[HSE06 on r2SCAN geometries] amorphous InGaZnO4, In atom (neighbours O at 2.06, 2.22, 2.31 and 2.41 Å; H at 1.88 Å; nearest metal Ga at 3.28 Å; 1.77 Å from the defect) at an O vacancy with one H 2.9 Å away (charge 0; as H on metal; the missing O was bonded to 3 In and 1 Ga; the metals nearest to the vacant site are In at 1.8 Å, In at 2.2 Å, Ga at 2.2 Å, In at 3.4 Å and In at 3.6 Å) (remark: a learned potential made the glass; it may ionize in a larger cell; this form is never the stable one in HSE06): site-projected s spin magnetisation (PAW sphere) = 0.054 electrons, atomic p spin population (PAW sphere) = 0.046 electrons, spin-up minus spin-down d occupation in the atom's PAW sphere = 0.009 electrons
[r2SCAN] amorphous gallium zinc oxide with an atomic Ga:Zn ratio of 1:2, Ga atom (neighbours O at 1.81, 1.85, 1.86 and 1.91 Å; nearest metal Zn at 2.77 Å; 4.57 Å from the defect) at an O vacancy holding one H (charge 0; as H on metal; the missing O was bonded to 2 Ga and 1 Zn; nearest metals Ga at 1.7 Å, Ga at 2.0 Å, Zn at 2.1 Å, Zn at 2.5 Å and Zn at 3.4 Å) (remark: a learned potential made the glass; this form is never the stable one in HSE06): site-projected s spin magnetisation (PAW sphere) = 0.003 electrons, atomic p spin population (PAW sphere) = 0.002 electrons, spin-up minus spin-down d occupation in the atom's PAW sphere = 0.001 electrons
[r2SCAN] amorphous mixed oxide of indium, gallium and zinc in the atomic proportions 4:1:1, In atom (neighbours O at 2.04, 2.06, 2.20, 2.25, 2.43 and 2.45 Å; nearest metal Zn at 2.94 Å; 5.48 Å from the defect) at an O vacancy with one H 4.0 Å away (charge 0; as H on metal; the missing O was bonded to 3 In and 1 Ga; the metals nearest to the vacant site are In at 1.8 Å, In at 1.9 Å, In at 2.5 Å, In at 3.3 Å and In at 3.4 Å) (remark: a learned potential made the glass; it may ionize in a larger cell; this form is never the stable one in HSE06): site-projected s spin magnetisation (PAW sphere) = 0.002 electrons, atomic p spin population (PAW sphere) = 0.001 electrons, spin-up minus spin-down d occupation in the atom's PAW sphere = 0.001 electrons
[LAK on r2SCAN geometries] amorphous In-Zn oxide (In:Zn = 1:1), In atom (neighbours O at 2.12, 2.13, 2.18, 2.25, 2.35 and 2.46 Å; nearest metal Zn at 3.00 Å; 5.98 Å from the defect) at an O vacancy holding one H (charge 0; as H on metal; the missing O was bonded to 2 In and 1 Zn; nearest metals Zn at 1.9 Å, In at 2.1 Å, In at 2.9 Å, In at 3.2 Å and In at 3.4 Å) (remark: a learned potential made the glass; it may ionize in a larger cell; this form is never the stable one in HSE06): site-projected s spin magnetisation (PAW sphere) = 0.002 electrons, atomic p spin population (PAW sphere) = 0.000 electrons, spin-up minus spin-down d occupation in the atom's PAW sphere = 0.000 electrons
[r2SCAN] amorphous mixed oxide of indium, gallium and zinc in the atomic proportions 3:2:1, Ga atom (neighbours O at 1.84, 1.85 and 1.87 Å; nearest metal In at 2.89 Å; 1.88 Å from the defect) with the most spin in its sphere at an O vacancy with one H 3.4 Å away (charge 0; as H on metal; the missing O was bonded to 2 In and 2 Ga; the metals nearest to the vacant site are Ga at 1.9 Å, In at 2.0 Å, Zn at 2.2 Å, Ga at 2.9 Å and Zn at 3.7 Å) (remark: a learned potential made the glass; this form is never the stable one in HSE06): site-projected s spin magnetisation (PAW sphere) = 0.071 electrons, atomic p spin population (PAW sphere) = 0.077 electrons, spin-up minus spin-down d occupation in the atom's PAW sphere = 0.013 electrons
[LAK on r2SCAN geometries] amorphous indium zinc oxide with an atomic In:Zn ratio of 1:2, H atom (neighbours Zn at 1.75 Å (which has 5 O), Zn at 1.77 Å (4 O); nearest O at 2.44 and 2.54 Å) at an O vacancy with one H 2.0 Å away (charge 0; as H on metal; the missing O was bonded to 2 In and 2 Zn; the metals nearest to the vacant site are Zn at 1.9 Å, In at 2.0 Å, In at 2.2 Å, Zn at 3.0 Å and Zn at 3.3 Å) (remark: a learned potential made the glass; it may ionize in a larger cell; this form is never the stable one in HSE06): site-projected s spin magnetisation (PAW sphere) = 0.029 electrons
[LAK on r2SCAN geometries] amorphous mixed oxide of indium, gallium and zinc in the atomic proportions 1:4:1, Ga atom (neighbours O at 1.85, 1.86, 1.92 and 2.00 Å; nearest metal In at 3.15 Å; 2.06 Å from the defect) at an O vacancy (charge +1; the missing O was bonded to 3 Ga; nearest metals Ga at 1.8 Å, Ga at 2.1 Å, Ga at 3.0 Å, Zn at 3.1 Å and Ga at 3.5 Å) (remark: a learned potential made the glass; this form is never the stable one in HSE06): site-projected s spin magnetisation (PAW sphere) = 0.009 electrons, atomic p spin population (PAW sphere) = 0.007 electrons, spin-up minus spin-down d occupation in the atom's PAW sphere = 0.007 electrons
[HSE06 on r2SCAN geometries] amorphous In-Zn oxide (In:Zn = 5:1), In atom (neighbours O at 2.04, 2.08, 2.08 and 2.18 Å; H at 2.43 Å; nearest metal In at 2.99 Å; 2.21 Å from the defect) at an O vacancy holding one H (charge 0; as H on metal; the missing O was bonded to 3 In; nearest metals In at 2.1 Å, In at 2.1 Å, In at 2.2 Å, In at 3.1 Å and Zn at 3.5 Å) (remark: a learned potential made the glass; the structure isn't a minimum in HSE06; it may ionize in a larger cell; this form is never the stable one in HSE06): site-projected s spin magnetisation (PAW sphere) = 0.027 electrons, atomic p spin population (PAW sphere) = 0.026 electrons, spin-up minus spin-down d occupation in the atom's PAW sphere = 0.015 electrons
[LAK on r2SCAN geometries] amorphous mixed oxide of indium, gallium and zinc in the atomic proportions 10:1:1, H atom (neighbours Ga at 1.56 Å (which has 3 O); nearest O at 2.81 and 2.85 Å) at an O vacancy holding one H (charge 0; as H on metal; the missing O was bonded to 2 In and 1 Ga; nearest metals In at 2.1 Å, Ga at 2.2 Å, In at 2.4 Å, Zn at 3.8 Å and In at 3.9 Å) (remark: a learned potential made the glass; it may ionize in a larger cell; this form is never the stable one in HSE06): site-projected s spin magnetisation (PAW sphere) = 0.015 electrons
[HSE06 on r2SCAN geometries] amorphous gallium zinc oxide with an atomic Ga:Zn ratio of 5:1, O atom (neighbours Ga at 1.83 Å (which has 4 O), Ga at 1.85 Å (3 O), Ga at 1.90 Å (5 O); 3.36 Å from the defect) at an O vacancy holding one H (charge 0; as H on metal; the missing O was bonded to 3 Ga; nearest metals Ga at 1.6 Å, Ga at 1.7 Å, Ga at 2.3 Å, Ga at 3.3 Å and Ga at 3.4 Å) (remark: a learned potential made the glass; this form is never the stable one in HSE06): site-projected s spin magnetisation (PAW sphere) = 0.007 electrons, atomic p spin population (PAW sphere) = 0.050 electrons
[LAK on r2SCAN geometries] amorphous mixed oxide of indium, gallium and zinc in the atomic proportions 1:1:2, Zn atom (neighbours O at 1.90, 1.92 and 2.05 Å; nearest metal Zn at 2.88 Å; 2.09 Å from the defect) at an O vacancy with one H 4.0 Å away (charge 0; as H on metal; the missing O was bonded to 2 In and 2 Zn; the metals nearest to the vacant site are Ga at 1.8 Å, In at 2.0 Å, Zn at 2.1 Å, Zn at 2.8 Å and Zn at 3.3 Å) (remark: a learned potential made the glass; this form is never the stable one in HSE06): site-projected s spin magnetisation (PAW sphere) = 0.005 electrons, atomic p spin population (PAW sphere) = 0.021 electrons, spin-up minus spin-down d occupation in the atom's PAW sphere = 0.019 electrons
[LAK on r2SCAN geometries] amorphous mixed oxide of indium, gallium and zinc in the atomic proportions 1:2:1, In atom (neighbours O at 2.08, 2.12, 2.22, 2.26 and 2.34 Å; nearest metal Ga at 2.98 Å; 3.16 Å from the defect) at an O vacancy holding one H (charge 0; as H on metal; the missing O was bonded to 2 In and 1 Ga; nearest metals Ga at 2.0 Å, In at 2.1 Å, In at 2.2 Å, In at 3.2 Å and Zn at 3.3 Å) (remark: a learned potential made the glass; it may ionize in a larger cell; this form is never the stable one in HSE06): site-projected s spin magnetisation (PAW sphere) = 0.035 electrons, atomic p spin population (PAW sphere) = 0.016 electrons, spin-up minus spin-down d occupation in the atom's PAW sphere = 0.003 electrons
[HSE06 on r2SCAN geometries] amorphous mixed oxide of indium, gallium and zinc in the atomic proportions 2:1:1, Ga atom (neighbours O at 1.80, 1.90 and 1.98 Å; nearest metal In at 2.99 Å; 1.69 Å from the defect) with the most spin in its sphere at an O vacancy with one H 3.4 Å away (charge 0; as H on metal; the missing O was bonded to 3 In and 1 Zn; the metals nearest to the vacant site are Ga at 1.7 Å, In at 1.8 Å, In at 2.3 Å, Zn at 2.9 Å and In at 3.6 Å) (remark: a learned potential made the glass; this form is never the stable one in HSE06): site-projected s spin magnetisation (PAW sphere) = 0.124 electrons, atomic p spin population (PAW sphere) = 0.107 electrons, spin-up minus spin-down d occupation in the atom's PAW sphere = 0.005 electrons
[r2SCAN] amorphous In-Ga-Zn oxide (In:Ga:Zn = 2:3:1), In atom (neighbours O at 2.09, 2.11, 2.13, 2.21 and 2.32 Å; nearest metal In at 2.99 Å; 1.93 Å from the defect) at an O vacancy with one H 3.3 Å away (charge 0; as H on metal; the missing O was bonded to 2 In, 1 Ga and 1 Zn; the metals nearest to the vacant site are In at 1.9 Å, In at 2.0 Å, In at 2.6 Å, In at 2.8 Å and Ga at 3.4 Å) (remark: a learned potential made the glass; this form is never the stable one in HSE06): site-projected s spin magnetisation (PAW sphere) = 0.028 electrons, atomic p spin population (PAW sphere) = 0.036 electrons, spin-up minus spin-down d occupation in the atom's PAW sphere = 0.011 electrons
[LAK on r2SCAN geometries] amorphous mixed oxide of indium, gallium and zinc in the atomic proportions 5:1:6, In atom (neighbours O at 2.08, 2.11, 2.14, 2.17 and 2.20 Å; nearest metal Zn at 3.06 Å; 4.86 Å from the defect) at an O vacancy with one H 2.7 Å away (charge 0; as H on metal; the missing O was bonded to 2 In and 2 Zn; the metals nearest to the vacant site are In at 2.0 Å, Zn at 2.0 Å, In at 2.2 Å, Zn at 2.7 Å and Ga at 3.6 Å) (remark: a learned potential made the glass; this form is never the stable one in HSE06): site-projected s spin magnetisation (PAW sphere) = 0.001 electrons, atomic p spin population (PAW sphere) = 0.001 electrons, spin-up minus spin-down d occupation in the atom's PAW sphere = 0.000 electrons
[LAK on r2SCAN geometries] amorphous In-Ga-Zn oxide (In:Ga:Zn = 2:1:3), In atom (neighbours O at 2.12, 2.17, 2.17, 2.23, 2.32 and 2.53 Å; nearest metal In at 3.26 Å; 5.07 Å from the defect) at an O vacancy holding one H (charge 0; as H on metal; the missing O was bonded to 1 In and 2 Zn; nearest metals Zn at 1.9 Å, In at 2.2 Å, Zn at 2.2 Å, In at 2.8 Å and Zn at 3.1 Å) (remark: a learned potential made the glass; it may ionize in a larger cell; this form is never the stable one in HSE06): site-projected s spin magnetisation (PAW sphere) = 0.002 electrons, atomic p spin population (PAW sphere) = 0.000 electrons, spin-up minus spin-down d occupation in the atom's PAW sphere = 0.000 electrons
[r2SCAN] a-Ga₂O₃, Ga atom (neighbours O at 1.88, 1.93 and 1.94 Å; H at 1.54 Å; nearest metal Ga at 2.76 Å; 1.54 Å from the defect) at an O vacancy holding one H (charge 0; as H on metal; the missing O was bonded to 3 Ga; nearest metals Ga at 1.6 Å, Ga at 1.8 Å, Ga at 2.3 Å, Ga at 3.3 Å and Ga at 3.7 Å) (remark: a learned potential made the glass; this form is never the stable one in HSE06): site-projected s spin magnetisation (PAW sphere) = -0.004 electrons, atomic p spin population (PAW sphere) = 0.022 electrons, spin-up minus spin-down d occupation in the atom's PAW sphere = 0.011 electrons
[LAK on r2SCAN geometries] amorphous gallium zinc oxide with an atomic Ga:Zn ratio of 2:1, H atom (neighbours Ga at 1.60 Å (which has 3 O); nearest O at 2.69 and 2.76 Å) at an O vacancy holding one H (charge 0; as H on metal; the missing O was bonded to 2 Ga and 1 Zn; nearest metals Ga at 1.8 Å, Ga at 2.0 Å, Zn at 2.4 Å, Ga at 3.6 Å and Ga at 3.6 Å) (remark: a learned potential made the glass; it may ionize in a larger cell; this form is never the stable one in HSE06): site-projected s spin magnetisation (PAW sphere) = 0.002 electrons
[HSE06 on r2SCAN geometries] amorphous indium gallium oxide with an atomic In:Ga ratio of 1:5, O atom (neighbours Ga at 1.83 Å (which has 4 O), Ga at 1.85 Å (3 O), Ga at 2.02 Å (5 O); 3.01 Å from the defect) at an O vacancy (charge +1; the missing O was bonded to 3 Ga; nearest metals Ga at 1.9 Å, Ga at 2.0 Å, Ga at 2.4 Å, Ga at 2.9 Å and In at 3.7 Å) (remark: a learned potential made the glass; this form is never the stable one in HSE06): site-projected s spin magnetisation (PAW sphere) = 0.004 electrons, atomic p spin population (PAW sphere) = 0.042 electrons
[LAK on r2SCAN geometries] amorphous indium gallium oxide with an atomic In:Ga ratio of 1:1, In atom (neighbours O at 2.08, 2.10, 2.13 and 2.23 Å; H at 1.89 Å; nearest metal In at 3.15 Å; 1.89 Å from the defect) at an O vacancy holding one H (charge 0; as H on metal; the missing O was bonded to 2 In and 1 Ga; nearest metals Ga at 2.0 Å, In at 2.0 Å, In at 2.1 Å, In at 3.7 Å and Ga at 3.7 Å) (remark: a learned potential made the glass; it may ionize in a larger cell; this form is never the stable one in HSE06): site-projected s spin magnetisation (PAW sphere) = -0.005 electrons, atomic p spin population (PAW sphere) = 0.007 electrons, spin-up minus spin-down d occupation in the atom's PAW sphere = 0.007 electrons
[r2SCAN] amorphous mixed oxide of indium, gallium and zinc in the atomic proportions 4:2:3, In atom (neighbours O at 2.06, 2.11, 2.16, 2.18 and 2.26 Å; nearest metal In at 3.15 Å; 5.34 Å from the defect) at an O vacancy holding one H (charge 0; as H on metal; the missing O was bonded to 2 In and 1 Zn; nearest metals Zn at 1.8 Å, In at 1.8 Å, In at 3.3 Å, Ga at 3.5 Å and In at 3.5 Å) (remark: a learned potential made the glass; it may ionize in a larger cell; this form is never the stable one in HSE06): site-projected s spin magnetisation (PAW sphere) = 0.003 electrons, atomic p spin population (PAW sphere) = 0.001 electrons, spin-up minus spin-down d occupation in the atom's PAW sphere = 0.000 electrons
[r2SCAN] amorphous gallium zinc oxide with an atomic Ga:Zn ratio of 1:1, Ga atom (neighbours O at 1.81, 1.88, 1.89, 2.04 and 2.08 Å; nearest metal Ga at 2.87 Å; 4.92 Å from the defect) at an O vacancy holding one H (charge 0; as H on metal; the missing O was bonded to 2 Ga and 1 Zn; nearest metals Ga at 1.7 Å, Ga at 1.9 Å, Zn at 2.3 Å, Zn at 3.0 Å and Zn at 3.3 Å) (remark: a learned potential made the glass; it may ionize in a larger cell; this form is never the stable one in HSE06): site-projected s spin magnetisation (PAW sphere) = 0.009 electrons, atomic p spin population (PAW sphere) = 0.006 electrons, spin-up minus spin-down d occupation in the atom's PAW sphere = 0.001 electrons
[r2SCAN] amorphous indium zinc oxide with an atomic In:Zn ratio of 1:5, O atom (neighbours Zn at 1.97 Å (which has 4 O), Zn at 2.05 Å (4 O), Zn at 2.07 Å (4 O), In at 2.18 Å (3 O); 2.74 Å from the defect) at an O vacancy with one H 2.7 Å away (charge 0; as H on metal; the missing O was bonded to 1 In and 2 Zn; the metals nearest to the vacant site are In at 1.7 Å, Zn at 2.2 Å, Zn at 2.5 Å, Zn at 2.6 Å and Zn at 3.1 Å) (remark: a learned potential made the glass; this form is never the stable one in HSE06): site-projected s spin magnetisation (PAW sphere) = 0.003 electrons, atomic p spin population (PAW sphere) = 0.070 electrons
[HSE06 on r2SCAN geometries] amorphous mixed oxide of indium, gallium and zinc in the atomic proportions 2:1:2, Ga atom (neighbours O at 1.84, 1.90, 1.93 and 1.98 Å; H at 1.89 Å; nearest metal Zn at 2.89 Å; 1.89 Å from the defect) at an O vacancy holding one H (charge 0; as H on metal; the missing O was bonded to 2 In and 1 Ga; nearest metals Ga at 1.6 Å, In at 1.7 Å, Ga at 3.3 Å, In at 3.4 Å and Zn at 3.5 Å) (remark: a learned potential made the glass; it may ionize in a larger cell; this form is never the stable one in HSE06): site-projected s spin magnetisation (PAW sphere) = 0.002 electrons, atomic p spin population (PAW sphere) = 0.006 electrons, spin-up minus spin-down d occupation in the atom's PAW sphere = 0.004 electrons
[r2SCAN] amorphous In-Ga-Zn oxide (In:Ga:Zn = 3:1:1), In atom (neighbours O at 2.05, 2.12, 2.18 and 2.19 Å; H at 1.72 Å; nearest metal In at 3.02 Å; 1.72 Å from the defect) at an O vacancy with one H 2.4 Å away (charge 0; as H on metal; the missing O was bonded to 3 In and 1 Ga; the metals nearest to the vacant site are Ga at 1.6 Å, In at 2.3 Å, In at 2.5 Å, In at 3.6 Å and Ga at 3.8 Å) (remark: a learned potential made the glass; it may ionize in a larger cell; this form is never the stable one in HSE06): site-projected s spin magnetisation (PAW sphere) = -0.004 electrons, atomic p spin population (PAW sphere) = 0.002 electrons, spin-up minus spin-down d occupation in the atom's PAW sphere = 0.008 electrons
[r2SCAN] amorphous indium gallium oxide with an atomic In:Ga ratio of 2:1, O atom (neighbours In at 2.07 Å (which has 5 O), In at 2.15 Å (6 O), In at 2.33 Å (7 O), In at 2.38 Å (7 O); 3.71 Å from the defect) at an O vacancy holding one H (charge 0; as H on metal; the missing O was bonded to 2 In and 2 Ga; nearest metals In at 1.8 Å, Ga at 2.1 Å, In at 2.5 Å, Ga at 2.9 Å and In at 3.0 Å) (remark: a learned potential made the glass; it may ionize in a larger cell; this form is never the stable one in HSE06): site-projected s spin magnetisation (PAW sphere) = 0.003 electrons, atomic p spin population (PAW sphere) = 0.045 electrons